Simulation summary

FeB-type LaSi (Pnma), (001) surface, 8.9 Å film by PBE+D3(BJ) => work function φ 3.3 eV
monoclinic InAl2AsBi2 (Cm) by r²SCAN => smallest interatomic separation 2.465 Å